Computed values

## Bi4SOSe2Cl4 (space group Cm), +4.5% uniaxial strain along [001], other dimensions held
PET-OMat-S+D3(BJ) (machine-learned potential) results
remark: doubtful: it relaxed to a cell whose proportions differ from the given one's by over 8%; without LO-TO splitting
highest zone-center phonon: 431 cm⁻¹

## ordered Ga0.75Al0.25P0.25As0.75 (space group No. 25), +1.5% uniaxial strain along [010], other dimensions held
r2SCAN results
remark: without LO-TO splitting
highest zone-center phonon: 413 cm⁻¹

## Cl4 Hg1 Ti2 (space group No. 12), at 2 GPa
r2SCAN+D3(BJ) results
remark: without LO-TO splitting
highest zone-center phonon: 407 cm⁻¹

## TiAu2 (space group I4/mmm), +2.4% biaxial strain in the (100) plane
r2SCAN results
remark: without LO-TO splitting
highest zone-center phonon: 206 cm⁻¹

## Mo1 Ta2 W4 (space group No. 166)
PET-OMat-S (machine-learned potential) results
remark: without LO-TO splitting
highest zone-center phonon: 228 cm⁻¹

## Ni1 Si1 Zr1 (space group No. 129)
PBEsol results
remark: without LO-TO splitting
highest zone-center phonon: 384 cm⁻¹

## SrCaCdTeO6 (space group Cm)
HSEsol+SOC results
remark: without LO-TO splitting
highest zone-center phonon: 764 cm⁻¹

## Al2SnSe (space group I-42d), on the lattice of Al2SnTe
r2SCAN results
remark: without LO-TO splitting
highest zone-center phonon: 313 cm⁻¹

## Mg1 Mo1 N2 (space group No. 194), -1% uniaxial strain along [0001]
r2SCAN results
remark: without LO-TO splitting
highest zone-center phonon: 803 cm⁻¹

## hcp cobalt metal, +1% uniaxial strain along [1-100]
EAM (force field) results
remark: without LO-TO splitting
highest zone-center phonon: 361 cm⁻¹

## HfSnSi2CGe3 (space group Cm)
MACE-MPA-0 (machine-learned potential) results
remark: without LO-TO splitting
highest zone-center phonon: 564 cm⁻¹

## LuNbO4 (lutetium orthoniobate) (space group No. 216)
WC results
remark: without LO-TO splitting
highest zone-center phonon: 969 cm⁻¹